When MgHg6Se6Te (R3m) is calculated with r2SCAN+rVV10 (remark: doubtful: it includes the strain energy of another functional's geometry), the ΔHf is -0.34 eV atom⁻¹.
When antifluorite Na2Se (Fm-3m) is calculated with PET-OMAD-S (machine-learned potential), the aggregate compressional wave velocity VP is 3.963 km/s, the aggregate shear-wave velocity VS is 2.282 km/s and the elastic Debye temperature θD is 254.7 K.
We ran r²SCAN on TiTaMo2Ge2 (P4mm) and found that its ΔHf is -0.30 eV atom⁻¹.
When NbAg4 (I4/m) (-2% biaxial strain in the (001) plane) is calculated with PBEsol+DMFT, the largest lasting magnetic moment of any d shell in the paramagnetic regime is 0.737 Bohr magnetons, the highest instantaneous on-site magnetic moment of the d electrons is 1.987 Bohr magnetons and the effective mass enhancement is 1.445.
We ran PET-MAD-S 1.6 (machine-learned potential) on TaTiW8 (P-1) and found that its lowest Γ-point phonon frequency excluding acoustic modes (imaginary reported as negative) is 119.1 1/cm.
When B2AsN (P-4m2) (+1% biaxial strain in the (001) plane) is calculated with r²SCAN (remark: without LO-TO splitting), the highest optical phonon frequency at Γ is 855 1/cm.
We ran LDA on GeBi2Se4 (R3m) and found that its lowest Γ-point phonon frequency excluding acoustic modes (imaginary reported as negative) is 38.43 1/cm.
When Ag4Ti2SeSTe4 (Cm) is calculated with r²SCAN, the atomic volume is 28.6 Å3/atom.
When TiPt2S2Se4 (P3m1) (at 4 GPa) is calculated with r2SCAN+D3(BJ), the a-axis lattice constant is 3.596 Å, the lattice constant c is 15.36 Å, the mass per unit volume is 7.897 g cm⁻³, the mean NN distance is 2.458 Å, the min. Ti–1NN distance is 2.431 Å and the maximum distance from Ti to its first-shell neighbors is 2.571 Å.
When ScFeGa5 (P4/mmm) is calculated with MS1, the atomic volume is 15.8 Å3/atom.
When MnFePtAl (F-43m) is calculated with WC, the net spin moment is 1.01 μ_B/atom.
When Ruddlesden-Popper Ba2SnO4 (I4/mmm) (+4.5% uniaxial strain along [100]) is calculated with GW (G0W0 from HSE06), the calculated smallest direct gap is 5.184 eV.
We ran LDA on Al2CO (P-4m2) (-2% biaxial strain in the (001) plane) and found that its atomic volume is 10.8 Å3/atom.
We ran PET-OMat-S (machine-learned potential) on Zn8S3SeTe4 (P3m1) (remark: without LO-TO splitting) and found that its highest optical phonon frequency at Γ is 302 1/cm.
We ran PBEsol on bcc Ta (+2% uniaxial strain along [001], other dimensions held) and found that its electron-phonon resistivity at 300 K is 13.7 micro-ohm cm. In the lab, unstrained Ta (Im-3m) shows a resistivity of 12.4 μΩ cm (bulk).
When TiW3CN3 (P-6m2) is calculated with PET-OMAD-S (machine-learned potential), the single-crystal elastic constant C44 is 220.8 GPa, the Hill-averaged Poisson ratio is 0.243, the aggregate compressional wave velocity VP is 6.824 km/s, the aggregate shear-wave velocity VS is 3.978 km/s and the elastic Debye temperature θD is 610.9 K.